Simulation summary

GGA-PBEsol predicts that ordered Hf0.2Ti0.8N in I4/mmm (remark: without LO-TO splitting) has a highest zone-center phonon frequency of 635 cm-1.

MACE-MPA-0 (machine-learned potential) predicts that TiVNiSi3 in Amm2 (remark: without LO-TO splitting) has a highest zone-center phonon frequency of 403 cm-1.

PET-OMAD-S (machine-learned potential) gives ordered In0.8Al0.2P0.2Sb0.8 in Imm2 (remark: without LO-TO splitting) a highest zone-center phonon frequency of 329 cm-1.

GGA-PBEsol predicts that Ag2Al3CoMo2 in P4mm (remark: without LO-TO splitting) has a highest zone-center phonon frequency of 379 cm-1.

PET-MAD-S 1.6 (machine-learned potential) gives Al2Nb3 in P4/mbm (remark: without LO-TO splitting) a highest zone-center phonon frequency of 486 cm-1.

PET-OMAD-S (machine-learned potential) gives AsMg6PbPd8 in P2/m (remark: without LO-TO splitting) a highest zone-center phonon frequency of 289 cm-1.

SevenNet-0 (machine-learned potential) gives Al2B2IrMn2 in Cmmm (remark: doubtful: it relaxed to a cell whose proportions differ from the given one's by over 8%; without LO-TO splitting) a highest zone-center phonon frequency of 707 cm-1.

GGA-PBEsol gives Cu4W in R-3m (remark: without LO-TO splitting) a highest zone-center phonon frequency of 252 cm-1.